{"compound": "fluorine at an interfacial interstitial position in the NiSi(100)/Si(111) contact", "system": "1.3×10¹⁴ per cm²", "method": "r²SCAN", "remark": "another sort of site lies lower; the contact is strongly strained; an idealized interface; this method failed its lab check", "segregation energy (from the interior of Si) [eV]": -1.29, "segregation energy (from the interior of NiSi) [eV]": -2.81, "partition energy (inside NiSi less inside Si) [eV]": 1.52}
{"compound": "interfacial Ti_Ni in NiSi(100)/Si(111)", "system": "0.65×10¹⁴ per cm²", "method": "r²SCAN", "remark": "another sort of site lies lower; the contact is strongly strained; an idealized interface; this method failed its lab check", "segregation energy (from the interior of NiSi) [eV]": -0.56}